Computed values

| compound | space group | case | functional | ⁶⁹Ga quadrupole coupling constant [MHz] | spin density integrated over the atom's Voronoi cell [electrons] |
|---|---|---|---|---|---|
| wurtzite GaN | P63mc | interstitial Ir, charge 0, spin 1/2, about Cs symmetry, nucleus: Ga with 4 N at 1.95 to 1.99 Å and 1 Ir at 2.58 Å, 2.58 Å from the atom with the most spin, mean of 2 alike | r2SCAN on HSE06 geometries | 12.1 | -0.001 |